First-principles data

| Crystal | Space group | Case | Method | Remark | ³¹P isotropic hyperfine interaction a_iso [MHz] | Dipolar ³¹P hyperfine coupling T (A∥ = A_iso + 2T) [MHz] |
|---|---|---|---|---|---|---|
| beta-Si3N4 | #176 | (P_Si–C_N) defect complex, charge +1, spin 1/2, on the N site with 3 Si at a mean 1.73 Å, about Cs symmetry, nucleus: P with 3 N at 1.66 Å and 1 C at 1.74 Å, part of the defect, 1.74 Å from the atom with the most spin | r2SCAN on HSE06 geometries | the isotropic part lacks core polarization | -82.3 | 4.94 |
| α-quartz SiO2 | - | (P_Si–B_Si) defect complex, charge -1, spin 1/2, about C1 symmetry, nucleus: P with 4 O at 1.60 to 1.75 Å, part of the defect and with the most spin | PBEsol on HSE06 geometries | this charge is never the stable one; the isotropic part lacks core polarization; in a test radical the isotropic part was over 25% off the all-electron value | 2946 | 113 |
| zinc-blende InP | - | point defect O_P, charge 0, spin 1/2, about Td symmetry, nucleus: P with 4 In at 2.56 Å, 7.23 Å from the atom with the most spin, mean of 12 alike, the lower in isotropic coupling's size of 2 such | HSE06 | the isotropic part lacks core polarization | 3.15 | 0.30 |